{"compound": "amorphous InGaZnO4 of low density (5.53 g/cm³)", "system": "O atom (bonded to 2 In and 2 Ga; 3.64 Å from the defect) at an O vacancy holding one H (charge +1; as H on metal; the missing O was bonded to 1 In and 2 Zn; nearest metals Zn at 1.5 Å, Zn at 1.6 Å, In at 2.5 Å, Ga at 2.9 Å and Zn at 3.4 Å)", "method": "HSE06 on r2SCAN geometries", "remark": "such values missed their lab check; a learned potential made the glass", "quadrupole coupling C_Q of ¹⁷O [MHz]": 1.53}